With GGA-PBEsol, we obtain for a neutral In interstitial in In3Ga4AlN8 in R3m (48-atom cell, from the pure elements) an energy of formation of 5.04 eV.
With r²SCAN, we obtain for a neutral Na vacancy in Na2H4AlO4Cl in P4/nmm (48-atom cell, from the pure elements) an energy of formation of 5.90 eV.
With mBEEF, we obtain for the neutral V(Sn) defect (site 2 of 3) in Sn3Si13 in R3m (48-atom supercell, Si-rich conditions) (remark: doubtful: it includes the strain energy of another functional's geometry) an energy of formation of 3.98 eV.
With vdW-DF3-opt2, we obtain for the neutral V(Sn) defect in Si2GeSn in Ama2 (32 atoms per supercell, pure elements as reference) (remark: doubtful: it includes the strain energy of another functional's geometry) an energy of formation of -0.15 eV.
Calculations on a neutral Mg-on-Sn antisite (site 1 of 2) in CsRbMgSn in Amm2 (32-atom cell, from the pure elements) with r2SCAN+D3(BJ) yield an energy of formation of 2.16 eV.
Calculations on the neutral V(Au) defect in Hf5Fe2Au in I4/mcm (32 atoms per supercell, pure elements as reference) with LAK (remark: doubtful: it includes the strain energy of another functional's geometry) yield an energy of formation of 2.32 eV.
Calculations on the neutral V(Sc) defect in LaScPd6 in P4/mmm (32 atoms per supercell, pure elements as reference) with HSE06 (remark: doubtful: it includes the strain energy of another functional's geometry) yield an energy of formation of 5.39 eV.
Calculations on a neutral Al vacancy in Nb2RhAl3 in P63/mmc (36-atom cell, from the pure elements) with GGA-PBEsol yield an energy of formation of 2.99 eV.
Calculations on the neutral V(Np) defect in NpAsSe in P4/nmm (24 atoms per supercell, pure elements as reference) with r²SCAN (remark: doubtful: it includes the strain energy of another functional's geometry) yield an energy of formation of 4.73 eV.
Calculations on a neutral O interstitial in Mg2AgF5 in Cmcm (48-atom cell, from the pure elements) with HSE06 (remark: doubtful) yield an energy of formation of 2.92 eV.
With HSE06, we obtain for the neutral V(Mg) defect (next to 12 Mg) in Mg14NbBi in P-6m2 (48 atoms per supercell, pure elements as reference) (remark: doubtful: it includes the strain energy of another functional's geometry) an energy of formation of 0.49 eV.
Calculations on the neutral V(Zn) defect (site 2 of 2) in Rb2Zn3O4 in C2/c (36 atoms per supercell, pure elements as reference) with mBEEF (remark: doubtful: it includes the strain energy of another functional's geometry) yield an energy of formation of 4.86 eV.
With r²SCAN, we obtain for a neutral Mg vacancy (site 3 of 3) in Mg5Ag4Cu in P4/mmm (40-atom cell, from the pure elements) (remark: doubtful) an energy of formation of 1.70 eV.
With GGA-PBEsol, we obtain for the neutral V(Cl) defect (site 1 of 3) in TlZnCl3 in Cc (30 atoms per supercell, pure elements as reference) an energy of formation of 3.29 eV.
Calculations on the neutral Ar(i) defect in RbGeO6I in P312 (27 atoms per supercell, pure elements as reference) with r²SCAN yield an energy of formation of 1.09 eV.
With rev-vdW-DF2, we obtain for a neutral N interstitial in HfZr3V2N6 in P-1 (24-atom cell, from the pure elements) (remark: doubtful: it includes the strain energy of another functional's geometry) an energy of formation of 3.60 eV.
With SCAN, we obtain for the neutral V(O) defect in Y3AlO in Pm-3m (40 atoms per supercell, pure elements as reference) (remark: doubtful: it includes the strain energy of another functional's geometry) an energy of formation of 7.09 eV.
Calculations on a neutral P vacancy in GaAl4P2Sb3 in Imm2 (30-atom cell, from the pure elements) with r²SCAN yield an energy of formation of 3.89 eV.
With PET-OMat-S (machine-learned potential), we obtain for a neutral Mo vacancy (site 4 of 4) in TiNbMo6 in Amm2 (32-atom cell, from the pure elements) an energy of formation of 2.98 eV.
Calculations on the neutral V(In) defect in InN (indium mononitride) in I4/mmm (biaxially strained by -2.4% in the (001) plane, supercell of 32 atoms, indium-rich) with LDA (remark: doubtful: it includes the strain energy of another functional's geometry) yield an energy of formation of 4.01 eV.
With HSE06, we obtain for the neutral Pd(In) defect (next to 12 Pd) in Pd7In3 in C2/m (30-atom supercell, Pd-rich conditions) (remark: doubtful: it includes the strain energy of another functional's geometry) an energy of formation of -0.22 eV.
With r2SCAN+D3(BJ), we obtain for the neutral H(i) defect in HfSnPtSe6 in Cm (27 atoms per supercell, pure elements as reference) an energy of formation of 0.98 eV.
Calculations on the neutral V(P) defect (next to 3 Ga and 1 In) in InGa5P6 in P2 (24 atoms per supercell, pure elements as reference) with SCAN+rVV10 (remark: doubtful: it includes the strain energy of another functional's geometry) yield an energy of formation of 3.12 eV.
Calculations on a neutral Al vacancy (site 2 of 2) in Ga4Al3As7 in C2 (56-atom cell, from the pure elements) with PET-OMat-S+D3(BJ) (machine-learned potential) yield an energy of formation of 3.20 eV.
Calculations on the neutral N(i) defect in W3CrCN3 in P3m1 (32 atoms per supercell, pure elements as reference) with HSE06 (remark: doubtful: it includes the strain energy of another functional's geometry) yield an energy of formation of 2.68 eV.
With r²SCAN, we obtain for a neutral N interstitial in ScSbTe in I4/mmm (30-atom cell, from the pure elements) (remark: doubtful) an energy of formation of 1.49 eV.
Calculations on a neutral Sb-on-As antisite (site 4 of 4) in Ga6PAs4Sb in Pm (24-atom cell, from the pure elements) with SCAN (remark: doubtful: it includes the strain energy of another functional's geometry) yield an energy of formation of 0.75 eV.
Calculations on a neutral Se vacancy (4-fold site) in SrAg5Se4 in Immm (30-atom cell, from the pure elements) with HSE06 (remark: doubtful: it includes the strain energy of another functional's geometry) yield an energy of formation of 0.64 eV.
With BEEF-vdW, we obtain for the neutral V(Ir) defect in Ca2IrCuN in P4/mmm (30 atoms per supercell, pure elements as reference) (remark: doubtful: it includes the strain energy of another functional's geometry) an energy of formation of 1.91 eV.
Calculations on the neutral V(S) defect (site 1 of 2) in TiMo3S2Te6 in P3m1 (36 atoms per supercell, pure elements as reference) with r2SCAN+rVV10 (remark: doubtful: a reported test of magnetic order or of stability may not show what is said of it) yield an energy of formation of 3.18 eV.
With PET-OMat-S (machine-learned potential), we obtain for the neutral V(La) defect (14-fold site) in Mg3La4Zn in P4/mmm (32 atoms per supercell, pure elements as reference) an energy of formation of 1.72 eV.
Calculations on a neutral As vacancy in Hg3As2Cl2 in P-1 (35-atom cell, from the pure elements) with r2SCAN+D4 (remark: doubtful: it includes the strain energy of another functional's geometry) yield an energy of formation of 1.27 eV.